Simulation summary

## YTeBr in Pmmn, No. 59
PET-MAD-S 1.6+D3(BJ) (machine-learned potential) results
remark: without LO-TO splitting
top zone-centre optical mode: 196 cm⁻¹

## Al$_3$CoRh$_2$ in P4/mmm, No. 123
DFT-HSE06 results
remark: without LO-TO splitting
top zone-centre optical mode: 398 cm⁻¹

## VW$_2$Nb$_2$Ta in Cmmm, No. 65
PET-OMAD-S (machine-learned potential) results
remark: without LO-TO splitting
top zone-centre optical mode: 217 cm⁻¹

## ordered Mg$_{0.25}$Cd$_{0.75}$Se$_{0.25}$S$_{0.25}$Te$_{0.5}$ in Pm, No. 6
MACE-MPA-0 (machine-learned potential) results
remark: without LO-TO splitting
top zone-centre optical mode: 273 cm⁻¹

## ZrYBa$_2$O$_6$ in C2/m, No. 12
DFT-r2SCAN results
remark: without LO-TO splitting
top zone-centre optical mode: 723 cm⁻¹

## Ir5Pt3 in P4/mmm, at 2.5 GPa
DFT-PBEsol results
remark: without LO-TO splitting
top zone-centre optical mode: 204 cm⁻¹

## Sn$_4$NiPd in R$\bar{3}$m, No. 166, on the lattice of CoNiSn4
PET-OMat-S (machine-learned potential) results
remark: without LO-TO splitting
top zone-centre optical mode: 192 cm⁻¹

## NaKRbAs in P6$_3$mc, No. 186
DFT-PBEsol results
remark: without LO-TO splitting
top zone-centre optical mode: 157 cm⁻¹